DFT results

Task: estimate the r2SCAN + dilute-defect thermodynamics result for AlRh [No. 221] (0.2 at.% excess Rh) (remark: this method missed its lab check on diffusion in compounds).
Answer: apparent activation energy for diffusion by the Al vacancy mechanism at 300 °C, including vacancy formation and migration 2.20 eV, apparent activation energy for diffusion by the Rh vacancy mechanism at 300 °C, including vacancy formation and migration 5.26 eV, effective activation energy for diffusion via the Al antisite-vacancy pair at 300 °C (formation + migration) 9.91 eV, effective activation energy for diffusion via the Rh antisite-vacancy pair at 300 °C (formation + migration) 3.13 eV, Q2V,eff at 300 °C (E_f,2V + Em,2V) 3.98 eV and Arrhenius activation energy of diffusion by Rh interstitials at 300 °C, including defect formation and migration 7.02 eV